Task: estimate the r2SCAN result for Zn substituting for Co (3-fold site) in Mn2Co21B6 [Fm-3m] (1 in 21).
Answer: density of electronic states g(E) within roughly 0.4 eV on either side of the Fermi level 0.833 states/eV per atom, spin polarisation near the Fermi level -52.93 %, total spin magnetic moment of the cell 35.85 μB and max. atomic spin moment m_s 3.646 μB

Task: estimate the r2SCAN result for B1 Rh6 Ti2(111) [Fm-3m] (18.0 Å slab).
Answer: density of electronic states g(E) within roughly 0.2 eV on either side of the Fermi level 0.729 states/eV per atom